Simulation summary

[PBEsol on HSE06 geometries] 4H-SiC, titanium incorporated on the silicon sublattice (Ti_Si), 4H polytype, charge -1, spin 1/2, on the quasi-cubic site of Si, about C1 symmetry, nucleus: Si with 4 C at 1.83 to 1.90 Å, 3.15 Å from the atom with the most spin (remark: not fully relaxed; sensitive to the k-mesh; the isotropic part lacks core polarization): isotropic HFCC of ²⁹Si = -20.8 MHz, anisotropic part b of the silicon-29 hyperfine interaction (where A∥ = a + 2b) = -0.90 MHz
[r²SCAN on HSE06 geometries] α-quartz SiO2 (#154), magnesium-nitrogen pair (Mg_Si–N_O), charge +1, spin 1, about C1 symmetry, nucleus: Si with 4 O at 1.59 to 1.83 Å, 2.92 Å from the atom with the most spin (remark: the isotropic part lacks core polarization): isotropic HFCC of ²⁹Si = -16.0 MHz, anisotropic part b of the silicon-29 hyperfine interaction (where A∥ = a + 2b) = -1.85 MHz
[HSE06] beta-Si3N4 (#176), titanium incorporated on the silicon sublattice (Ti_Si), charge -2, spin 1, about Cs symmetry, nucleus: Si with 4 N at 1.63 to 1.76 Å, 3.0 Å from the atom with the most spin, mean of 2 alike (remark: the isotropic part lacks core polarization): isotropic HFCC of ²⁹Si = -20.9 MHz, anisotropic part b of the silicon-29 hyperfine interaction (where A∥ = a + 2b) = -0.86 MHz
[r²SCAN on HSE06 geometries] c-Si, palladium-hydrogen pair (Pd_Si–H_i), charge 0, spin 1/2, about C1 symmetry, nucleus: Si with 4 Si at 2.34 to 2.36 Å, 5.97 Å from the atom with the most spin (remark: the isotropic part lacks core polarization): isotropic HFCC of ²⁹Si = -26.5 MHz, anisotropic part b of the silicon-29 hyperfine interaction (where A∥ = a + 2b) = -4.27 MHz
[r²SCAN on HSE06 geometries] Si2N2O (Cmc21), F on O's site next to a vacancy of Si, charge -1, spin 1, about C1 symmetry, nucleus: Si with 1 O at 1.63 Å and 3 N at 1.69 to 1.74 Å, 1.69 Å from the atom with the most spin (remark: the isotropic part lacks core polarization): isotropic HFCC of ²⁹Si = 15.7 MHz, anisotropic part b of the silicon-29 hyperfine interaction (where A∥ = a + 2b) = -1.08 MHz
[HSE06] zinc-blende SiGe (#216), iron in an interstitial position (Fe_i), an ordered alloy, charge +1, spin 3/2, about C3v symmetry, nucleus: Si with 4 Ge at 2.40 Å, 4.65 Å from the atom with the most spin, mean of 3 alike (remark: the isotropic part lacks core polarization): isotropic HFCC of ²⁹Si = -3.14 MHz, anisotropic part b of the silicon-29 hyperfine interaction (where A∥ = a + 2b) = -0.39 MHz